InSiTe3 (#162), interstitial C atom (C_i)
functional: the study of a defect (r²SCAN+rVV10, against HSE06's band edges)
ΔH_f of the defect at E_F = E_VBM + E_g/2 in its most favorable growth limit: 3.92 eV
energy to form the interstitial from its elemental reservoir at a mid-gap Fermi level: 3.70 eV